Calculated properties

Compound  Symmetry  Case  Functional  Remark  Result
a-InGaZnO4 with 6.9 surface OH sites per nm²  -  band of the bend of OH bonded to two Zn (mixed with the bend of OH bonded to Ga; the higher in wavenumber of 2 such; one mode per cell) at the reacting site before the step O-SiH2(NEt2)* + H2O → O-SiH2(OH)* + HNEt2 (earlier: SiH2(NEt2)2 binds at O-H and loses NEt2 as HNEt2), 1.2 nm² per periodic cell  GGA-PBEsol  not checked against measurements; one small patch, and a learned potential made the glass  infrared intensity (per cell, field normal to the surface) 2.0 km/mol
In-Ga-Zn oxide (amorphous, 1:2:1 metal atomic ratio)  -  O atom (bonded to 1 In, 1 Ga and 2 Zn at 1.89 to 2.30 Å), defect-free, melt-quenched sample 7  r²SCAN  such values missed their lab check; a learned potential made the glass  quadrupole coupling C_Q of ¹⁷O -3.42 MHz; field-gradient asymmetry η 0.83
abstraction TS for MoCl4(g) + SiCl3(g) → MoCl3(g) + SiCl4(g)  -  2S+1 = 4  ωB97X-D3(BJ)  -  magnitude of the imaginary frequency 140 cm-1; Mo-Si distance (additional bond between the two reactants) 2.81 Å; Mo-Si Mayer bond order (additional bond between the two reactants) 0.38; total Hirshfeld charge on the first reactant's atoms -0.05 e; net spin population on the first reactant's atoms 2.73
ordered Mg0.5Zn0.5Se  P-4m2  N at the Se position, ordered phase of the alloy  HSE  a lower state may be missing; the host's gap may be too narrow; not checked against measurements  transition level above valence band (+1/-1) 0.39 eV; transition level below conduction band (+1/-1) 2.55 eV
interstitial-type O defect near the boundary of non-crystalline HfO2 on non-crystalline InGaZn4O7  -  1.0 Å inside a-InGaZn4O7 from interface 2, coordinated by 2 O (q = +2) or by 2 Hf and 1 Zn (q = -2)  HSE  one site in one model; the defect moves or rebonds away from this site; this method missed its lab check  effective correlation energy U (charge +1) -0.82 eV
m-ZrO2  -  Ti at the Zr position, M_tot = 1 μ_B at q = -1, M_tot = 2 μ_B at q = -2  r²SCAN  one charge would lose its carrier to a band; from an extrapolated curve; such values missed their lab check  relaxation energy (charge -2, from the geometry of charge -1) 0.47 eV; Huang Rhys factor (charge -2, from the geometry of charge -1) 8.0
InSb  -  Pb at the In position  DD-RSH-CAM  this method missed its lab check  highest stable charge 1 e; lowest stable charge 0.00 e
pristine rhodium (111) substrate  -  Cl atom (bonded to W, and to 2 Rh of the surface; one of 2 alike) of intact adsorbed WCl6, coverage 1.01 × 10¹⁴ cm⁻²  r²SCAN ΔSCF on r²SCAN+rVV10 geometries  its lab check passed, but had no case like this; at best metastable, as a reacted form is lower  core-level Cl 2p3/2 binding energy (from the Fermi level, calibrated to one measured line) 199.01 eV
Ir(CO)2 on the (100) surface of iridium  -  -  optB88-vdW//rev-vdW-DF2  the same calculation in rev-vdW-DF2 missed its lab check  formation energy (against Ir(s), CH4(g), H2O(g) and H2(g)) 1.89 eV
MoN  Pnma  In in an interstitial position  r²SCAN  not checked against measurements; the perfect host can distort, which makes this less sure; it pushes an atom of Mo off its site  solution energy (against bulk In) 10.80 eV
pristine (101) facet of anatase TiO2  -  reaction Ti* + 2 GaCl3(g) → [2 Ga in Ti's place, with 2 Cl adsorbed]* + TiCl4(g) at a top Ti atom (originally bonded to 5 O), 1.55 nm² slab cell  HSE06-D3(BJ)//r²SCAN+rVV10  not checked against measurements  reaction energy of the conversion -1.16 eV
Mn_5 on Ru(0001) with 1 ML of H in fcc hollows  -  energetically best mounded or standing shape  r²SCAN+rVV10  -  shortest Mn-Mn distance within the cluster 2.50 Å; shortest distance to a surface H atom 1.90 Å; net Bader charge on the cluster 2.22 e; net Hirshfeld spin moment on the cluster 5.1 μB; adhesion energy against the free cluster frozen in this shape (positive if bound) 8.94 eV
gas-phase dissociative ionization e⁻ + CrCp(CO)(NO) → CrCp(NO)⁺ + CO + 2 e⁻  -  -  PBE0-D3(BJ)//ωB97X-D3(BJ)  not checked against measurements; a ground state's spin is unsure  thermochemical threshold energy at 0 K 8.32 eV
vitreous GeSe  -  reaction Ge-Ge + HCl → Ge-Cl + H-Ge of one molecule with one Ge-Ge bond, at the bond with the most stable TS found  rev-vdW-DF2 on r²SCAN+rVV10 geometries  barely checked against measurements; a learned potential made the glass; probably about 0.2 eV too low, to judge by coupled cluster on molecules; the molecule may have easier ways to react; the attacked bond doesn't fully break  activation barrier (from the molecule's lowest state beside the bond) 0.82 eV
insertion reaction IrH(CO)4 + SiCl2 → Ir(SiHCl2)(CO)4 in the gas phase  -  -  r²SCAN-D4 on a saddle from the learned potential OrbMol-v2  not checked against measurements; DFT didn't confirm this saddle  transition-state electronic energy relative to the separated reactants (singlet path) 99.6 kJ/mol
bare TiC(100)  -  ordered monolayer of the phosphonic acid C6H7O3P (R-PO(OH)2 → RPO3H* + ½ H2, R = phenyl), 3.57 molecules per nm², 1 per cell  rev-vdW-DF2  this kind of calculation missed its lab check; such changes were mostly too negative  change in work function on coating -0.47 eV
Si  Fd-3m  manganese interstitial at the 90° Shockley partial, Burgers vector 1/6⟨112⟩, line along ⟨110⟩, glide plane (111), core structure: glide set, with the double-period reconstruction, one defect per 15.4 Å of line  HSE06 on r²SCAN geometries  the same calculation in r2SCAN missed its lab check  binding energy to the dislocation (positive if they attract, Fermi level 0.09 eV above the valence band) 0.43 eV; binding energy to the dislocation (positive if they attract, Fermi level 0.97 eV above the valence band) 0.40 eV
Ga vacancy near the amorphous SiO2/amorphous InGaZnO4 interface  -  z = 2.6 Å into amorphous InGaZnO4, with z = 0 at interface 1  r²SCAN  one site in one model; a metastable level in HSE06; the glass itself may hold the carrier; the defect moves or rebonds away from this site; includes a wider rearrangement of the stack; the same calculation in HSE06 missed its lab check  transition level above valence band of amorphous InGaZnO4 (+2/+1) 0.31 eV
OH on Mo(321) precovered with 1.2 ethylbenzene molecules per nm²  -  1.67 nm² cell, PhEt: ethylbenzene  optB88-vdW//rev-vdW-DF2  the same calculation in rev-vdW-DF2 missed its lab check on clean surfaces; the clean surface's cell may differ in width  change in adsorption energy from the clean surface (positive if weaker) 0.02 eV
Ge(100)-2×1 surface saturated with H–Ge–Ge–SH dimers, all oriented the same way within a row  -  W atom (in F5W; bonded to 5 F, and to S of the surface) of the adsorbed product of the step S-H* + WF6 → S-WF5* + HF, coverage 0.78 × 10¹⁴ cm⁻²  r²SCAN+rVV10  the product may have lower forms  shortest bond length W-F 1.84 Å; longest bond length W-F 1.89 Å; bond length W-S (to the surface) 2.28 Å; height above the adsorbate-free surface's top heavy atom 0.7 Å
HF-induced Si-Si cleavage of the SiGe model cluster Si(OH)3-Si(GeH3)3 in water  -  3 additional explicit water molecules, 1 M etchant, associative mechanism  LC-ωPBE-D3(BJ)/SMD//B3LYP-D4  this method missed its lab check  Gibbs energy of the reactant complex relative to the separated reactants (25 °C) 15.6 kJ/mol; Gibbs energy of the first transition state relative to the separated reactants (Si-F forms and H transfer, 25 °C) 55.2 kJ/mol; Gibbs energy of the first intermediate relative to the separated reactants (adduct, 25 °C) 35.9 kJ/mol; Gibbs energy of the second transition state relative to the separated reactants (Si-Si breaks, 25 °C) 80.2 kJ/mol; Gibbs energy of the second intermediate relative to the separated reactants (with the bond broken and a new group on the center, 25 °C) 59.1 kJ/mol; Gibbs energy of the third transition state relative to the separated reactants (3 H transfers, 25 °C) 65.3 kJ/mol
HfO2 (monoclinic, (001) orientation) on SiO2 (amorphous)  -  O vacancy (charge 0; 3.5 Å into the monoclinic HfO2 from the interface; nearest its centre are Hf at 2.0 Å, Hf at 2.0 Å and Hf at 2.1 Å) in a stack  PBEsol on HSE06 geometries  atoms' shifts narrowly missed their lab check; one small model of the interface  initial-state O 1s binding-energy shift caused by the defect (one atom 3.6 Å from the defect's centre) 0.04 eV; initial-state Hf 4f binding-energy shift caused by the defect (mean over 2 atoms 3.7 Å from the defect's centre) 0.02 eV
Ti2N  P42/mnm  cleavage on the (100) plane, anti-rutile-type structure, with a stepped cut in a cell of 3.02 × 9.87 Å  RPBE on rescaled r²SCAN geometries  not checked against measurements  relaxed work of separation (both faces together, for the lowest structure found in r2SCAN) 4.89 J/m²
W(110) with 0.9 F per nm² on its terrace  -  etch step *WO2F + *F → WO2F2(g) (the W is an adatom, and takes F from the terrace), 1.13 nm² cell  transition-state theory on RPBE//r²SCAN+rVV10  not checked against measurements; a higher saddle may lie on the way; the products lie above the transition state; the saddle may be that of another motion  log10 of the rate constant of crossing the barrier in s⁻¹ (25 °C) 11.0; log10 of the rate constant of crossing the barrier in s⁻¹ (250 °C) 11.7; log10 of the rate constant of crossing the barrier in s⁻¹ (600 °C) 12.0
low-cristobalite SiO2 (101) facet terminated by single silanols at 4.9/nm²  -  W atom (in Cl3H2NW; bonded to N and 3 Cl, and to 2 O of the surface) of the adsorbed product of the step O-WCl4* + NH3 → O-WCl3(NH2)* + HCl (earlier: WCl5 binds at O-H and loses Cl as HCl), coverage 0.61 × 10¹⁴ cm⁻²  HSE06 ΔSCF on r²SCAN+rVV10 geometries  its lab check passed, but had no case like this; its calibration, in a metal, may not carry over; the product may have lower forms; about the mean of a spin-split line; less sure for a transition metal in a compound  core-level W 4f7/2 binding energy (from the vacuum level of the adsorbate-free surface, calibrated to one measured line) 40.91 eV
GaAs  -  pair made of an As vacancy and Zn at the Ga position, q = +2  r²SCAN  -  Bader charge of As (mean over 3 atoms 3.0 Å from the defect's centre) -0.68 e; Bader charge of Ga (mean over 3 atoms 3.7 Å from the defect's centre) 0.61 e; Bader charge of Ga (mean over 3 atoms 4.2 Å from the defect's centre) 0.68 e; Bader charge of As (mean over 2 atoms 4.3 Å from the defect's centre) -0.65 e; Bader charge of Ga (mean over 3 atoms 4.9 Å from the defect's centre) 0.67 e; Bader charge of As (mean over 3 atoms 5.3 Å from the defect's centre) -0.66 e
In-Ga-Zn oxide (amorphous, 1:4:1 metal atomic ratio)  -  O atom (neighbours Ga at 1.81 Å (which has 4 O), Ga at 1.85 Å (4 O), Zn at 1.99 Å (5 O)), melt-quench model no. 1, without defects, 1 eV smearing, energy calibration from the experimental ZnO peak position  r²SCAN with a full core hole  such values missed their lab check; a learned potential made the glass  onset of the O K-edge absorption (where the cross-section reaches 0.25 Mb) 532.72 eV; centroid of the O K-edge absorption (over 528 to 548 eV) 538.60 eV; peak energy of the O K-edge absorption (1st of 3 peaks) 534.6 eV; peak energy of the O K-edge absorption (2nd of 3 peaks) 536.8 eV; peak energy of the O K-edge absorption (3rd of 3 peaks) 542.6 eV
undercoordinated As atom with a dangling bond and back bonds to two Ga and one In near the interface between Al2O3 and (110) In0.5Ga0.5As  -  1.0 Å into the In0.5Ga0.5As from interface 1, the upper (110) face of In0.5Ga0.5As against Al2O3, total charge 0, reaction: among the atoms of As• + HCl, a step that breaks As-Ga, Al-O, Al-O, Al-O, Al-Cl and O-H and forms As-Cl, Ga-O, Al-O, Al-H, O-Al, Al-O and Al-H  HISS + transition-state theory with a kT/h prefactor  one path at one site in one model; a more direct path may be much lower; may include a change elsewhere in the stack; the reactants have a lower arrangement; not checked against measurements  log10 of the zero-point-corrected forward rate per second (at 125 °C) -20.5; log10 of the zero-point-corrected forward rate per second (at 400 °C) -6.6
aqueous-phase scission of the zirconium–oxygen bond in Zr(OH)3-OZr(OH)3 (a molecular model for ZrO2) by the F⁻ ion  -  2 extra explicit H2O, [etchant] = 1 M, incoming ligand coordinates to the metal first  ωB97M-V/C-PCM//B3LYP-D4  this method missed its lab check; the change with temperature is unreliable; the metal has fewer neighbors than in many solids, so may react far more easily than its film; the metal may hold too few waters; ωB97M-V's barriers on metals are below measured ones; forms with a further bridge, which can be much lower, were left out  log10 of the Eyring rate per bond in s⁻¹ (80 °C, 1 mol/L of etchant) 1.2
CH4 adsorbed on the Al/Cu-terminated (101) surface of θ-CuAl2  -  -  rev-vdW-DF2  -  zero-point energy change on adsorption 0.02 eV; net Bader charge on the adsorbate -0.03 e; work function change on adsorption (one adsorbate per 1.41 nm²) -0.04 eV; highest harmonic wavenumber of the adsorbate 3054 cm-1
GaN  -  pair made of Mn at the Ga position and Cd at the Ga position, charge +1, spin 1, about Cs symmetry, nucleus: Mn with 4 N at 1.74 to 1.83 Å, part of the defect and with the most spin  r²SCAN on HSE06 geometries  not checked against measurements  quadrupole coupling eQVzz/h of ⁵⁵Mn 14.6 MHz
bare rutile SnO2(110)  -  band of the Sn-Cl stretch of Cl bonded to Sn (one mode per cell) at the reacting site after the step HfCl4 → HfCl3* + Cl*, 1.3 nm² cell  r²SCAN+rVV10  the product may have lower forms  mean length of the stretching bonds 2.356 Å; Cartesian force constant between the bond's two atoms (along the bond) 10.2 eV/Å²